Simulation summary

HSE run on BaIrO3 (barium iridate) (C2/c), point defect Lu_Ba (10-fold site), 1-in-6 replacement finished: electronic DOS in a window of about ±0.4 eV centered on the Fermi energy = 0.342 states/eV per atom
r²SCAN+SOC run on Ag11NiSn4 (Pmm2), point defect Au_Ag (site 1 of 7), 1-in-22 replacement finished: electronic DOS in a window of about ±0.4 eV centered on the Fermi energy = 0.320 states/eV per atom
LDA run on NbS4W (P-6m2), neutral point defect V_W, calculated in a cell of 24 atoms finished: electronic DOS in a window of about ±0.4 eV centered on the Fermi energy = 0.664 states/eV per atom
LDA (VWN) run on GaGeRu4Zn2 (P4/mmm) finished: electronic DOS in a window of about ±0.4 eV centered on the Fermi energy = 1.005 states/eV per atom
HSE run on Ba2O6PbSc (Fm-3m), neutral point defect V_Sc, calculated in a cell of 40 atoms (remark: doubtful: the average over energy may be far from the value at the Fermi level itself, and can even change the other way) finished: electronic DOS in a window of about ±0.4 eV centered on the Fermi energy = 0.558 states/eV per atom
GGA-PBEsol run on CoSn2Ta6 (P31m), neutral point defect Ta_Sn, calculated in a cell of 27 atoms finished: electronic DOS in a window of about ±0.4 eV centered on the Fermi energy = 0.740 states/eV per atom
HSE run on CV2 (P-3m1) finished: electronic DOS in a window of about ±0.4 eV centered on the Fermi energy = 0.343 states/eV per atom
r²SCAN+SOC run on V11Ir (C2/m), neutral V vacancy (site 2 of 5), 24-atom cell finished: electronic DOS in a window of about ±0.4 eV centered on the Fermi energy = 1.244 states/eV per atom
GGA-PBEsol run on Hf2Ge (I4/mcm), Sb substituting for Ge, 1 in 8 finished: electronic DOS in a window of about ±0.4 eV centered on the Fermi energy = 0.429 states/eV per atom
AM05 run on Al7Cr (Fm-3m), neutral point defect V_Cr, calculated in a cell of 32 atoms finished: electronic DOS in a window of about ±0.4 eV centered on the Fermi energy = 0.471 states/eV per atom, spin polarization ratio near the Fermi energy = -1.55 %, total magnetic moment per cell = 7.985 μB, highest spin moment of any atom = 2.656 μB
GGA-PBEsol run on CGe2Si13 (Cm), neutral point defect V_Si (site 2 of 13), calculated in a cell of 32 atoms finished: electronic DOS in a window of about ±0.4 eV centered on the Fermi energy = 0.162 states/eV per atom
MS-B86bl run on AlPt3 (P4/mbm), point defect Ca_Pt (site 3 of 3), 1-in-24 replacement (remark: doubtful: a label or description may not fit the structure that was computed) finished: electronic DOS in a window of about ±0.4 eV centered on the Fermi energy = 0.455 states/eV per atom
HSE run on CSb2Sc2Y2 (I4/mmm), point defect Ge_Sb, 1-in-10 replacement finished: electronic DOS in a window of about ±0.4 eV centered on the Fermi energy = 0.604 states/eV per atom
HSE03 run on AsNiZn (F-43m), point defect In_Zn, 1-in-8 replacement finished: electronic DOS in a window of about ±0.4 eV centered on the Fermi energy = 0.334 states/eV per atom
vdW-DF-cx run on Mo3NbSe4Te4 (P3m1), point defect In_Mo (next to 6 Se), 1-in-9 replacement finished: electronic DOS in a window of about ±0.4 eV centered on the Fermi energy = 0.529 states/eV per atom
LDA run on CHfNZr (I-4m2) finished: electronic DOS in a window of about ±0.4 eV centered on the Fermi energy = 0.245 states/eV per atom
r²SCAN-L run on FeNbO6Pb2 (Amm2), neutral point defect O_i, calculated in a cell of 30 atoms (remark: not the ground state) finished: electronic DOS in a window of about ±0.4 eV centered on the Fermi energy = 0.178 states/eV per atom, spin polarization ratio near the Fermi energy = 11.43 %, total magnetic moment per cell = 12.46 μB, highest spin moment of any atom = 3.416 μB
LDA run on beta-dichromium nitride (P-31m), point defect B_N (site 1 of 2), dopant: B, 16.7% finished: electronic DOS in a window of about ±0.4 eV centered on the Fermi energy = 1.091 states/eV per atom
r²SCAN+SOC run on HfIr3Ru3Sc3Zr2 (Imm2) finished: electronic DOS in a window of about ±0.4 eV centered on the Fermi energy = 0.299 states/eV per atom, excess enthalpy over a mechanical mixture of F-43m ScZrRuIr and F-43m ScHfRuIr = 0.694 meV atom⁻¹
OFR2 run on Ge9Pd25 (P-3), point defect Sb_Ge (8-fold site), 1-in-9 replacement finished: electronic DOS in a window of about ±0.4 eV centered on the Fermi energy = 0.426 states/eV per atom
r²SCAN run on Bi5PtSr8 (I-4), neutral point defect Sr_i, calculated in a cell of 28 atoms finished: electronic DOS in a window of about ±0.4 eV centered on the Fermi energy = 0.050 states/eV per atom
r²SCAN run on AgCuSr2Zn (Cm) finished: electronic DOS in a window of about ±0.4 eV centered on the Fermi energy = 0.498 states/eV per atom, Voigt–Reuss–Hill shear modulus = 14.80 GPa, VRH Young's modulus = 38.44 GPa, excess enthalpy over a mechanical mixture of Immm Sr2Cu2Zn and Immm Sr2Ag2Zn = 10.18 meV atom⁻¹, Voigt-Reuss-Hill Poisson ratio ν_VRH = 0.299, speed of sound (longitudinal, polycrystalline) = 3.123 km s⁻¹
OFR2 run on Al3PtY4 (Pmm2), neutral point defect V_Pt, calculated in a cell of 32 atoms finished: electronic DOS in a window of about ±0.4 eV centered on the Fermi energy = 0.884 states/eV per atom
GGA-PBEsol run on BiLaNi (P63/mmc) finished: electronic DOS in a window of about ±0.4 eV centered on the Fermi energy = 0.554 states/eV per atom
TASK run on Hf2S5TaTe (P3m1) finished: electronic DOS in a window of about ±0.4 eV centered on the Fermi energy = 0.290 states/eV per atom
r²SCAN run on Al2Co3GaZn (C2/m) (remark: doubtful) finished: electronic DOS in a window of about ±0.4 eV centered on the Fermi energy = 0.385 states/eV per atom, spin polarization ratio near the Fermi energy = -3.53 %, highest spin moment of any atom = 0.739 μB
r²SCAN+D3(BJ) run on Ag5Cu2 (R-3m), point defect Zn_Ag (site 1 of 3), 1-in-20 replacement (remark: doubtful) finished: electronic DOS in a window of about ±0.4 eV centered on the Fermi energy = 0.237 states/eV per atom
SCAN+rVV10 run on Co3Ag2Cu2 (R3m), Ni substituting for Cu (site 2 of 2), 25% Ni finished: electronic DOS in a window of about ±0.4 eV centered on the Fermi energy = 0.678 states/eV per atom, spin polarization ratio near the Fermi energy = -58.65 %, total magnetic moment per cell = 11.57 μB, highest spin moment of any atom = 1.938 μB
WC run on MoN (molybdenum mononitride) (P63/mmc), point defect O_N, dopant: O, 25% finished: electronic DOS in a window of about ±0.4 eV centered on the Fermi energy = 0.594 states/eV per atom
r²SCAN+rVV10 run on MgGa (P-6m2), Ge substituting for Ga, 1 in 18 (remark: doubtful) finished: electronic DOS in a window of about ±0.4 eV centered on the Fermi energy = 0.320 states/eV per atom
HSE run on Al3Ge2RuZr3 (P31m), point defect Si_Ge, 1-in-6 replacement finished: electronic DOS in a window of about ±0.4 eV centered on the Fermi energy = 0.387 states/eV per atom
mBEEF run on Ga2Pd3SnSr3 (Amm2) (remark: doubtful: the cells may differ in a second way, such as a distortion that only some of them made, so their differences needn't come from the stated change) finished: electronic DOS in a window of about ±0.4 eV centered on the Fermi energy = 0.441 states/eV per atom